monoclinic Cu2SiS3 / DFT-HSE06 / net spin moment: 0.00 μ_B/atom
Tl2TeO3 (thallium tellurite) (space group C2) / optB86b-vdW / net spin moment: 0.00 μ_B/atom